DFT results

Sn2SSe3 in Pm | PET-MAD-S 1.6+D3(BJ) (machine-learned potential) | heat of formation -0.47 eV/atom
HZO (HfZrO4) in I4_1/a, no. 88 | SevenNet-l3i5 (machine-learned potential) | heat of formation -3.40 eV/atom
α-ThSi2-type strontium disilicide, Ba-on-Sr substitution (BaSr), substituted fraction x = 1/10 | r2SCAN meta-GGA | ΔE_sub 0.17 eV
4H-zinc sulfide, Cu-on-Zn substitution (CuZn) (site 2 of 2), +1.6% biaxial strain in the (0001) plane, 1/16 doping | MACE-MPA-0 (machine-learned potential) | ΔE_sub 1.47 eV
W2MoSi6 in C222, neutral Si-on-W antisite, 36-atom cell, from the pure elements | DFT (PBEsol) | formation enthalpy 4.27 eV
CSi3 in R3m, no. 160, P-on-Si substitution (PSi) (next to 3 C), substituted fraction x = 1/21 | PBE+D3 (remark: doubtful: it includes the strain energy of another functional's geometry) | ΔE_sub 1.01 eV
Sn2S3Se (110) surface in Imm2, no. 44, thickness t = 10.5 Å | PW91 | conduction band minimum below the vacuum level 5.08 eV
stage-1 LiC6 (10-10) surface, thickness t = 7.5 Å | PBE+D3(BJ) | density of states N(E) averaged over approximately E_F ± 0.2 eV 0.307 states/eV per atom
YSc3AlN5 in Imm2, no. 44 | DFT (PBE) | heat of formation -1.62 eV/atom
PtNiAl3 in P3m1, no. 156 | r2SCAN meta-GGA | lattice constant a 4.112 Å | unit-cell parameter c 5.043 Å | density 7.528 g/cc | average distance from each atom to its closest neighbor 2.471 Å | shortest interatomic distance 2.445 Å
InAl4N5 in R-3m, neutral Al vacancy (site 2 of 2), 40-atom cell | r2SCAN meta-GGA | average nearest-neighbor outward relaxation at the defect site 0.089 Å | maximum atomic displacement in the host lattice 0.090 Å
CoFe, (110) slab, approximately 10 Å thick, with Hf on the outermost Fe sites | r2SCAN meta-GGA | net magnetization 1.48 Bohr magnetons per atom
HfZr3N4 in Cmmm, P substituting for N (next to 2 Hf and 4 Zr), 25% P | r2SCAN meta-GGA | density of states N(E) averaged over approximately E_F ± 0.4 eV 0.307 states/eV per atom
Rh3IrO8 in C2/m, no. 12 | DFT (PBE) | lattice constant a 9.069 Å | lattice constant b 6.257 Å | unit-cell parameter c 4.536 Å
potassium hexafluororhodate(IV) (K2RhF6) in P-3m1, no. 164, (10-10) surface plane, thickness t = 9.9 Å | DFT (PBEsol) | average distance from each atom to its closest neighbor 2.100 Å | extent of the slab's atomic coordinates along the surface normal 8.120 Å | shortest interatomic distance 1.899 Å
wurtzite GaSb in P63mc, (11-20) surface, 8.6 Å film | DFT-LDA | conduction band minimum below the vacuum level 4.12 eV [lab value: GaSb (F-43m): electron affinity = 4.06 eV (approximate value)]